First-principles data

SCAN+rVV10 predicts that the (110) surface of Rb$_2$LaOsO$_6$ (rubidium lanthanum osmium oxide) in Fm$\bar{3}$m, No. 225 (thickness t = 12.1 Å) has a work function of 3.7 eV.

r²SCAN+rVV10 gives Hf$_2$Pd$_2$Te$_7$Cl in C2/m, No. 12 (pair in the close arrangement) a shortest distance between the two Cl atoms of 3.386 Å.

BEEF-vdW predicts that Mn$_2$Co$_3$CuNi$_2$ intermetallic in Fmmm, No. 69 (remark: doubtful) has an energy of mixing from MnCo2Ni and MnCu2Ni in the P4/mmm structure of 18.15 meV/atom.

r²SCAN+rVV10 gives a W-on-Mo substitution (W$_\text{Mo}$) (8-fold site) in V$_4$Mo$_3$Co intermetallic in P4/mmm, No. 123 (on 1 of 12 sublattice sites) a density of states within about 0.4 eV of the Fermi level of 0.795 states/eV per atom, a spin polarisation near the Fermi level of 20.78 %, a net spin moment of the cell of 5.697 μB and a largest spin moment on one atom of 1.518 μB.